Calculated properties

[r2SCAN] β-Si₃N₄, arsenic incorporated on the silicon sublattice, charge -1 (remark: such values missed their lab check): N 1s binding-energy shift from the defect-free crystal in the initial-state approximation (average of 3 atoms 1.7 Å from the defect center) = -0.38 eV, initial-state N 1s BE shift vs. pristine bulk (one atom, 2.6 Å from defect center) = -2.91 eV, silicon 2p initial-state chemical shift in binding energy, referenced to the perfect lattice and averaged over the 4 atoms in the lower-valued of 2 distinct sets lying 2.9 Å from the centre of the defect = -0.46 eV, mean Si 2p BE shift vs. defect-free bulk in the initial-state approximation (2 atoms 2.9 Å from the defect centre, higher-valued of 2 groups at this distance) = -0.40 eV, initial-state N 1s BE shift vs. pristine bulk (one atom, 2.9 Å from defect center) = -0.19 eV, initial-state Si 2p BE shift vs. pristine bulk (one atom, 3.6 Å from defect center) = -1.49 eV